DFT results

formula, system, method, remark, result
"Ir(111), with a quarter layer of O in fcc hollows (2×2)", "Cl atom (in C2H6ClSi; bonded to Si, and to Ir of the surface) of reacted SiMe2Cl2 (split into C2H6ClSi (on Ir and O) and Cl (on Ir)), coverage 0.98 per nm²", PBEsol ΔSCF on r2SCAN+rVV10 geometries, "its lab check passed, but had no case like this; other products may be lower", "core-level Cl 2p3/2 binding energy (from the Fermi level, calibrated to one measured line) 199.04 eV"
sapphire (Al2O3), "complex of a Hf substitutional on Al and the O vacancy, charge -2, spin 1/2, about C1 symmetry, nucleus: O with 4 Al at 1.88 to 1.93 Å, 3.38 Å from the atom with the most spin", HSE06, -, principal ¹⁷O hyperfine value (smallest in size) -28.0 MHz; principal ¹⁷O hyperfine value (middle in size) -28.1 MHz; principal ¹⁷O hyperfine value (largest in size) -36.9 MHz; core-polarization part of the isotropic ¹⁷O hyperfine coupling 1.75 MHz